Q: What does PBE0-D3(BJ)/SMD//B3LYP-D4 give for the aqueous cleavage of the Si-N bond of Si(OH)3-NH2 (a cluster model of silicon nitride) by water (helped by H2PO4⁻) (3 further explicit waters, etchant at 1 mol/L, an alternative to the lowest path found, associative path) (remark: this method missed its lab check; ωB97M-V's Si-N barriers are far below those from measured etch rates)?
A: The activation free energy at 25 °C (largest rise from the reactants or any earlier minimum) is 26.7 kJ/mol.

Task: estimate the r2SCAN+rVV10//rev-vdW-DF2 result for SiH4 adsorbed on the F-precovered (9.7 nm⁻²), Si-terminated (112) surface of tetragonal MoSi2 (1.24 nm² surface supercell) (remark: the same calculation in rev-vdW-DF2 missed its lab check on clean surfaces; the surface itself rearranges; may include a further rebuilding of the surface).
Answer: adsorption energy, with more negative values meaning stronger binding -0.32 eV and adsorption energy penalty vs. the clean surface (positive = weaker binding) -0.09 eV

Task: estimate the transition-state theory on HSE06//r2SCAN+rVV10 with r2SCAN+rVV10's prefactor result for a Pd monomer on bare AlN(10-10) (remark: the same calculation in r2SCAN+rVV10 missed its lab check on barriers).
Answer: surface-diffusion hop rate per path, second-lowest-barrier direction, 25 °C 0.16 s⁻¹, surface-diffusion hop rate per path, second-lowest-barrier direction, 100 °C 70 s⁻¹, surface-diffusion hop rate per path, second-lowest-barrier direction, 250 °C 73000 s⁻¹ and surface-diffusion hop rate per path, second-lowest-barrier direction, 400 °C 3.5e+06 s⁻¹

Q: What does r2SCAN meta-GGA give for a single interstitial Zn atom in a-SiOCN:H with 11% H (in charge state 0, mean value across supercells) (remark: the glass is a bond-switching model)?
A: The Bader charge on the zinc (Zn) atom before migration is 0.82 e, the total spin magnetic moment at the initial NEB endpoint is 0.0 μ_B, the NN distance of Zn (initial state, IS, of the migration path) is 1.65 Å and the network deformation energy of the glass in the initial configuration of the diffusion hop is 4.33 eV.